First-principles data

Calculations on Si-site Sn (site 2 of 2) in Mg3Y2Si3N8 (Pm) (substitution level 1/6) with r²SCAN yield a substitutional energy of 3.7 eV.

With r²SCAN, we obtain for a neutral Cu vacancy defect (site 1 of 2) in MgCu2P2O8 (C2) (calculated in a cell of 52 atoms) an average outward displacement of the defect's nearest neighbors of -0.029 Å and a maximum host-atom displacement of 1.665 Å.

With LDA, we obtain for PtPdNi2Si2 (P4mm) a density of states within about 0.4 eV of the Fermi energy of 0.181 states/eV per atom.

With DD-r2SCANH, we obtain for Si-site Ru in CdI2-type SiS2 (substitution level 1/9) a total spin moment ms of the cell of 2 μ_B and a highest spin moment of any atom of 1.317 μ_B.

Calculations on P substituting for Se in Cd3HgS3Se (Amm2) (1 in 4) with HSE yield a calculated largest gap near EF of 0.967 eV.

With LDA, we obtain for MnAu2Ga (110) (Fm-3m) (slab thickness = 6.7 Å) (remark: doubtful: it includes the strain energy of another functional's geometry) a γ_surf of 1.2 J/m^2.

Calculations on Pd2CoNiSn8 (I4/mmm) with vdW-DF-cx (remark: doubtful: it includes the strain energy of another functional's geometry) yield a formation energy of -0.2 eV per atom.

Calculations on a neutral Cs-on-K antisite in Cs4KCuO2Se (P4/mmm) (36-atom cell, from the pure elements) with GGA-PBEsol yield an E_f of 0.0 eV.

With SevenNet-0 (machine-learned potential), we obtain for Pd2AgZn6 (10-10) (P-62m) (slab thickness = 6.4 Å) a γ_surf of 1.0 J/m^2.

Calculations on Cr2CuAgSbS6 (C2) with r²SCAN yield a net magnetization of 0.5 μB/atom.

With r²SCAN, we obtain for PdHg (110) (P213) (slab thickness = 11.0 Å) a calculated electronic band gap of 0.0 eV.

Calculations on HfIr2In (100) (I4/mmm) (slab thickness = 4.3 Å) with HSE (remark: doubtful: it includes the strain energy of another functional's geometry) yield a γ_surf of 2.1 J/m^2.